According to r2SCAN, an orthorhombic W$_{5}$Mo(0 1 0) slab (Cmmm) (8.9 Å thin film) has a DOS within ~0.2 eV of E$_{F}$ of 0.616 states/eV per atom.
According to r2SCAN, tetragonal TiVC$_{2}$ (P4/mmm) has a DOS within ~0.2 eV of E$_{F}$ of 0.410 states/eV per atom, an average v$_{F}$ of 4.579 10⁵ m/s, a modulus of rigidity (Hill average) of 212.1 GPa, a Young's modulus E in the Hill approximation of 511.5 GPa, an elastic tensor component C$_{11}$ of 565.3 GPa and an elastic tensor component C$_{12}$ of 165.6 GPa.
At the PBE+D3(BJ) level, a sheet of VSnS2Se2 (C2/m) (1 layer) shows a DOS within ~0.2 eV of E$_{F}$ of 0.506 states/eV per atom, a spin polarization near E$_{F}$ of 60.91 % and a maximum local spin moment of 1.006 Bohr magnetons.
At the PBE level, monoclinic Ni$_{3}$In$_{2}$Bi$_{2}$ (C2/m) shows a DOS within ~0.2 eV of E$_{F}$ of 0.524 states/eV per atom, a modulus of rigidity (Hill average) of 26.57 GPa and a Young's modulus E in the Hill approximation of 70.16 GPa.
According to LDA, an ultrathin sheet of rhombohedral VFeBr$_{6}$ (R3) (1-layer) (remark: not the ground state) has a DOS within ~0.2 eV of E$_{F}$ of 1.549 states/eV per atom, a spin polarization near E$_{F}$ of 9.82 % and a maximum local spin moment of 3.452 Bohr magnetons.
According to PBEsol, a tetragonal Si$_{3}$C$_{2}$Ge(1 0 0) slab (I$\bar{4}$m2) (4.9 Å thin film) has a DOS within ~0.2 eV of E$_{F}$ of 0.296 states/eV per atom.
At the PW91 level, a hexagonal close-packed Pd(10$\bar{1}$0) slab (14.1 Å thin film) shows a DOS within ~0.2 eV of E$_{F}$ of 2.063 states/eV per atom.
At the PBE level, a rock salt TaC(0 0 1) slab (Fm$\bar{3}$m) (4.5 Å thin film) shows a DOS within ~0.2 eV of E$_{F}$ of 0.362 states/eV per atom.
At the r2SCAN level, an orthorhombic PtNiSi$_{2}$(1 0 0) slab (Pmn2$_{1}$) (5.2 Å thin film) shows a DOS within ~0.2 eV of E$_{F}$ of 0.421 states/eV per atom.
At the PBEsol level, a (100) film of Ag3Sn (about 7 Å thick, with Pd for the outermost Ag) (remark: doubtful) shows a DOS within ~0.2 eV of E$_{F}$ of 0.369 states/eV per atom.
According to LDA, a film with its surfaces parallel to the (11$\bar{2}$0) planes of AlCu (t ≈ 8 Å, outermost Al atoms replaced with Sn) (remark: doubtful) has a DOS within ~0.2 eV of E$_{F}$ of 0.342 states/eV per atom.
At the MS2 level, a (100) film of TiSe (about 10 Å thick) shows a DOS within ~0.2 eV of E$_{F}$ of 0.762 states/eV per atom.